{"compound": "the gas-phase protolysis SiCl4 + N2H4 → SiCl3NHNH2 + HCl", "method": "r²SCAN-D4//ωB97X-D3(BJ)", "remark": "the same calculation in ωB97M-V missed its lab check on activation energies", "activation enthalpy at 298 K relative to the separated reactants on the singlet surface [kJ/mol]": 45.2}
{"compound": "diamond cubic Si", "system": "Os(i) center, charge +1, spin 1/2, about D2d symmetry, nucleus: Si with 4 Si at 2.33 to 2.36 Å, 4.79 Å from the atom with the most spin, mean of 4 alike", "method": "DD-PBE0 on HSE06 geometries", "remark": "sensitive to the k-mesh; the isotropic part lacks core polarization", "Fermi-contact hyperfine coupling a for silicon-29 [MHz]": 4.24, "²⁹Si dipolar hyperfine coupling T (A∥ = a_iso + 2T) [MHz]": 0.28}
{"compound": "Si(001)-(2×1):H with one Ga atom immediately below the reaction site, which is itself not part of the H coverage", "system": "reaction Cl* + H* → HCl(g) (recombinative desorption) at the two atoms of one dimer (Si-Cl and Si-H), 2.36 nm² simulation cell", "method": "transition-state theory on RPBE//r²SCAN+rVV10", "remark": "r2SCAN+rVV10 missed its lab check on barriers", "common logarithm of the reaction rate constant over the barrier (s⁻¹) at T = 400 °C": -2.6, "common logarithm of the reaction rate constant over the barrier (s⁻¹) at T = 600 °C": 1.1, "common logarithm of the reaction rate constant over the barrier (s⁻¹) at T = 800 °C": 3.4, "common logarithm of the reaction rate constant over the barrier (s⁻¹) at T = 1000 °C": 4.9}
{"compound": "two-atom system of uncharged P and Ba in free space", "system": "lowest state found, head-on (180° c.m. scattering), c.m. energies", "method": "scalar-relativistic Hartree-Fock", "remark": "not checked against measurements", "internuclear separation at closest approach for E = 1000 eV [angstrom]": 0.578, "internuclear separation at closest approach for E = 3000 eV [angstrom]": 0.3877}
{"compound": "Ge(100)-(2×1), with one OH and one H on each dimer, and every OH on the same side of the row", "system": "band of the O-H stretch of OH bonded to Ge (one mode per cell) at the reacting site after the step O-H* + SiMe3(NMe2) → O-SiMe3* + HNMe2, 1.3 nm² cell", "method": "PBEsol", "remark": "not checked against measurements; the product may have lower forms; rough, from few k-points", "in-plane IR intensity per cell (x + y) [km/mol]": 3.6}
{"compound": "m-HfO2", "system": "F(O)-C(O) associate, charge 0, spin 1/2, on the O site with 4 Hf at a mean 2.20 Å and the O site with 3 Hf at a mean 2.08 Å, about C1 symmetry, nucleus: Hf with 6 O at 2.06 to 2.25 Å and 1 C at 2.24 Å, 2.24 Å from the atom with the most spin", "method": "HSE06", "remark": "this charge is never the stable one; the isotropic part lacks core polarization", "isotropic hyperfine coupling constant of ¹⁷⁷Hf [MHz]": 60.9, "axial hyperfine constant b of hafnium-177 with A∥ = a + 2b [MHz]": 7.49}
{"compound": "fluorinated β-Ga2O3(010) with 11.6 F/nm²", "system": "reaction Ga(CO)2* + 3 F* → Ga vacancy + GaF3(CO)2(g) at a top Ga atom (originally bonded to 3 F and 2 O), in-plane supercell area: 1.37 nm2", "method": "rev-vdW-DF2//r²SCAN+rVV10", "remark": "not checked against measurements; a state may be metastable; the surface is metastable, as it has a lower form", "energy required for desorption of the etch product [eV]": 3.57}
{"compound": "wurtzite-type GaN with boron substituted on 6.25% of the cation sites", "system": "zero external stress, random alloy modelled by one Ga45B3N48 SQS, no domain walls", "method": "r²SCAN+rVV10", "remark": "not checked against measurements", "piezoelectric constant e33 [C/m2]": 0.69, "piezoelectric constant e31 [C/m2]": -0.40, "piezoelectric constant e15 [C/m2]": -0.27, "effective thin-film piezoelectric coefficient e31,f [C/m2]": -0.57}